Simulation summary

1. α-MnTe (space group P6_3/mmc), (0001) biaxial strain, ε = +0.8%: PBE (remark: doubtful) density of states within about 0.2 eV of the Fermi energy 0.135 states/eV per atom
2. MoTeO4 (space group Cmmm): PBEsol (remark: doubtful) largest atomic spin magnetic moment 1.646 Bohr magnetons
3. ordered Hf0.5Zr0.5O2 (space group P-4m2), +1.6% strain along [110], no Poisson relaxation: PBE mean nearest-neighbour distance 2.078 angstrom, minimum first-shell distance around O 2.073 angstrom, longest O–neighbour distance in the first coordination sphere 2.083 angstrom
4. TaScBa2O6 (space group Amm2), [010] axis strained uniaxially by +1%: PBE V/N 14.6 Å^3/atom
5. Ga2Hg3Pt3 (space group Pm): PBE computed VBM–CBM gap 0.00 eV
6. VN (space group P-6m2), on the lattice of TaN: PBEsol (remark: doubtful) density of states within about 0.2 eV of the Fermi energy 0.181 states/eV per atom
7. Cu2AgPt (space group P2/m), (001) biaxial strain, ε = -1%: PBE density of states within about 0.2 eV of the Fermi energy 0.346 states/eV per atom, Fermi velocity averaged over the Fermi surface 7.216 10⁵ m/s
8. Hg2CdTe3 (space group P3m1): HSE06 (remark: doubtful: differences from other cells or methods may come from unequal k-meshes, smearings or other settings) computed smallest valence-to-conduction band gap at the same k-point 0.366 eV
9. Cr2PbAgF9 (space group C2/c): PBE+U magnetic moment 0.00 Bohr magnetons per atom
10. ordered In0.6Ga0.4As (space group R3m): r2SCAN E_form -0.39 eV per atom
11. Ti3Zr3Hf2N8 (space group P2/m), (001) biaxial strain, ε = -3%: PBEsol unit-cell edge length a 6.053 angstrom, b-axis lattice constant 3.035 angstrom, lattice constant c 8.964 angstrom, crystal density 8.936 g/cm³, mean nearest-neighbour distance 2.120 angstrom, minimum first-shell distance around N 2.075 angstrom
12. CoTi2 (space group P-3m1): PBE crystal density 5.822 g/cm³, mean nearest-neighbour distance 2.526 angstrom, unit-cell edge length a 2.886 angstrom, lattice constant c 6.115 angstrom, mean distance between the titanium site and the 3 closest atoms 2.526 angstrom
13. WP (space group I4_1md), [100] axis strained uniaxially by +1%: SevenNet-0 (machine-learned potential) ΔE vs. the undeformed cell 0.341 meV per atom, uniaxial stress (tension positive) 0.756 GPa
14. ordered NiS0.5Se0.5 (space group P-6m2), at p = 3 GPa: PBEsol density of states within about 0.2 eV of the Fermi energy 0.605 states/eV per atom, Fermi velocity averaged over the Fermi surface 3.889 10⁵ m/s
15. Al4TeSe2S, two-dimensional structure, biaxial strain ε∥ = +1.5%: LDA (remark: doubtful) IP 5.91 eV
16. In3PAs2 (space group P3m1): GFN1-xTB (tight binding) V/N 27.5 Å^3/atom